{"compound": "tetragonal Nb3V3Al2", "space_group": "I4mm, #107", "method": "WC", "remark": "doubtful: it includes the strain energy of another functional's geometry", "E_mix (ref. V3Al and Nb3Al, both P4/mmm) [meV atom⁻¹]": 54.22}